Calculated properties

## SnTa3V4 [P4/mmm, #123]
DFT-r2SCAN results
average QTAIM charge of Ta: -0.15 e
average QTAIM charge of V: 0.34 e
average QTAIM charge of Sn: -0.91 e

## NbO12P2SSc [Cc, #9]
DFT-r2SCAN results
average QTAIM charge of Sc: 2.25 e
average QTAIM charge of Nb: 3.00 e
average QTAIM charge of P: 3.91 e
average QTAIM charge of S: 4.17 e
average QTAIM charge of O: -1.44 e

## BaH8La2 [Immm, #71]
DFT-r2SCAN results
average QTAIM charge of Ba: 1.41 e
average QTAIM charge of La: 1.88 e
average QTAIM charge of H: -0.64 e

## Au2GaMg3 [P4/mmm, #123]
DFT-r2SCAN results
average QTAIM charge of Mg: 1.60 e
average QTAIM charge of Au: -1.75 e
average QTAIM charge of Ga: -1.30 e

## As3AuLa8Te4 [R-3m, #166]
r2SCAN+rVV10 results
average QTAIM charge of La: 1.58 e
average QTAIM charge of Au: -1.81 e
average QTAIM charge of As: -1.80 e
average QTAIM charge of Te: -1.36 e

## In3Se6Y [P21/m, #11]
r2SCAN+rVV10 results
average QTAIM charge of Y: 1.94 e
average QTAIM charge of In: 1.24 e
average QTAIM charge of Se: -0.95 e

## Cu3O6Pd [P2/m, #10]
DFT-r2SCAN results
average QTAIM charge of Cu: 1.33 e
average QTAIM charge of Pd: 1.48 e
average QTAIM charge of O: -0.91 e

## skutterudite Sn3Ir2Se3 [R-3]
DFT-r2SCAN results
average QTAIM charge of Sn: 0.92 e
average QTAIM charge of Ir: -0.54 e
average QTAIM charge of Se: -0.56 e

## Ga2Ni9Te [P4/mmm, #123]
DFT-r2SCAN results
average QTAIM charge of Ni: -0.11 e
average QTAIM charge of Ga: 0.45 e
average QTAIM charge of Te: 0.06 e

## Al2Ca6O [C2/m, #12]
DFT-r2SCAN results
average QTAIM charge of Ca: 1.24 e
average QTAIM charge of Al: -2.65 e
average QTAIM charge of O: -1.58 e

## BiMnO6Pa [P312, #149]
r2SCAN+U results
average QTAIM charge of Bi: 1.99 e
average QTAIM charge of Mn: 2.00 e
average QTAIM charge of Pa: 3.00 e
average QTAIM charge of O: -1.16 e

## GaO8RbSe2 [P-3, #147]
DFT-r2SCAN results
average QTAIM charge of Rb: 0.91 e
average QTAIM charge of Ga: 2.12 e
average QTAIM charge of Se: 3.01 e
average QTAIM charge of O: -1.13 e

## AlBa3GaSi2 [Imm2, #44]
DFT-r2SCAN results
average QTAIM charge of Ba: 1.16 e
average QTAIM charge of Ga: -0.91 e
average QTAIM charge of Al: 0.91 e
average QTAIM charge of Si: -1.75 e

## Ir3Ni [P4/mmm, #123]
DFT-r2SCAN results
average QTAIM charge of Ni: 0.29 e
average QTAIM charge of Ir: -0.10 e

## O8Te2TlY [C2/c, #15]
DFT-r2SCAN results
average QTAIM charge of Tl: 0.81 e
average QTAIM charge of Y: 2.33 e
average QTAIM charge of Te: 3.42 e
average QTAIM charge of O: -1.25 e

## Ba8O24Ti7Zr [I4mm, #107]
DFT-r2SCAN results
average QTAIM charge of Ba: 1.58 e
average QTAIM charge of Zr: 2.61 e
average QTAIM charge of Ti: 2.30 e
average QTAIM charge of O: -1.31 e